First-principles data

[N12] SrPtCuAs2(100) surface in P4/nmm, slab thickness = 6.5 Å: theoretical E_gap = 0.00 eV
[vdW-DF-cx] SiO2 in Cmc21: theoretical largest spacing between adjacent energy levels near the Fermi level = 6.851 eV, theoretical HOMO-LUMO gap = 6.851 eV [measured: SiO2 (phase not stated): band gap = 9.0 eV (300 K)]
[N12] infinite-layer SrCuO2: compression modulus = 119 GPa
[HSE12s] ordered AgInTe1.75Se0.25 in P1: theoretical E_gap = 0.72 eV